First-principles data

Task: estimate the GGA-PBEsol result for the (100) surface of YPdAs (space group Pnma) (6.9 Å film).
Answer: surface energy 1.52 J/m²

Q: What does r2SCAN+SOC give for the Zr₂AlSi₂ (100) surface (space group Immm) (d_slab = 5.8 Å) (remark: doubtful: it includes the strain energy of another functional's geometry)?
A: The surface energy is 1.92 J/m².

Q: What does r2SCAN+rVV10 give for a (110)-oriented surface of NiB (nickel monoboride) (space group I4₁/amd) (d_slab = 4.1 Å)?
A: The surface energy is 1.89 J/m².

Q: What does GGA-PBEsol give for Zr on the Hf site (Zr_Hf) in HfPd₆Al (space group P4/mmm) (1 out of 4)?
A: The density of states within about 0.4 eV of the Fermi level is 0.464 states/eV per atom.

Q: What does r²SCAN give for Na on the Sr site (Na_Sr) in Sr₂Zn₄AlSn₃ (space group P4̄m2) (1 out of 8)?
A: The lattice constant a is 4.470 Å, the lattice constant c is 11.52 Å, the mean distance from the doped site to its 16 nearest neighbours is 3.520 Å and the change in volume per atom is -0.673 %.

Q: What does rev-vdW-DF2 give for Mo substituting for W in ZrWCoSi2 (space group I-4m2) (1 in 5)?
A: The density of states within about 0.4 eV of the Fermi level is 0.899 states/eV per atom, the spin polarisation near the Fermi level is -17.52 %, the net spin moment of the cell is 5.261 μB and the largest spin moment on one atom is 0.798 μB.

Q: What does r²SCAN give for a neutral Y interstitial in YH2Cl (space group P6/mmm) (32-atom cell, from the pure elements)?
A: The defect formation energy is 1.04 eV.

Task: estimate the GGA-PBEsol result for the Ti₄Ir₂Co (0001) surface (space group R3̄m) (d_slab = 13.8 Å).
Answer: net moment 0.11 μB per atom

Q: What does HSE give for MgPbSe2 (space group C2/m)?
A: The computed band gap is 1.49 eV.

Q: What does optPBE-vdW give for Hf₂Ni₄ZnIn (space group P3̄m1)?
A: The density of states within about 0.2 eV of the Fermi level is 0.685 states/eV per atom.

Task: estimate the r2SCAN+SOC result for Mo on the Hf site (Mo_Hf) (next to 6 N) in Hf₂Nb₂CN₃ (space group P4/mmm) (1 out of 8).
Answer: density of states within about 0.4 eV of the Fermi level 0.338 states/eV per atom

Task: estimate the GGA-PBEsol result for Pb substituting for Sn in Na2SnBr4 (space group Cmmm) (1 in 4).
Answer: substitution energy -0.37 eV

Task: estimate the GGA-PBEsol result for the HfTi₃As₂P₂ (112̄0) surface (space group P3m1) (d_slab = 7.1 Å).
Answer: surface energy 1.86 J/m²

Q: What does SCAN+rVV10 give for the GaAlAs₂ (112̄0) surface (space group P3̄m1) (d_slab = 5.6 Å) (remark: doubtful: the cell's symmetry or starting geometry may have kept it from a lower structure)?
A: The work function is 5.34 eV.

Q: What does HSE give for a (001) film of SrZn (about 12 Å thick, with Hg for the outermost Zn)?
A: The work function is 2.79 eV.

Task: estimate the r2SCAN+rVV10 result for Na on the Ge site (Na_Ge) in GeBi₂Te₄ (space group R3̄m) (1 out of 4).
Answer: substitution energy -1.40 eV